Computed values

1. α-cristobalite SiO2(101) with a single-silanol density of 4.9 nm⁻², band of the rock of CH3 bonded to Si (mixed with the antisymmetric Si-C stretch of CH3 bonded to Si; the 2nd highest in wavenumber of 3 such; 2 modes per cell) at the reacting site before the step O-SiMe3* + HfCl4 → O-HfCl3* + SiMe3Cl (earlier: SiMe3(NMe2) binds at O-H and loses NMe2 as HNMe2), 1.6 nm² surface cell: rev-vdW-DF2 (remark: not checked against measurements) IR band intensity per simulation cell (electric field along the surface normal) 0.3 km/mol
2. Si(001)-(2×1) with its outermost layer of Ge, otherwise bare, band of the scissor of SiH2 bonded to two Ge (one mode per cell) at the reacting site before the step SiH2* → SiH* + H* (bridging neighbouring atoms of two dimers in one row (Ge and Ge)), 2.4 nm² surface cell: rev-vdW-DF2 (remark: not checked against measurements) IR band intensity per simulation cell (electric field along the surface normal) 43 km/mol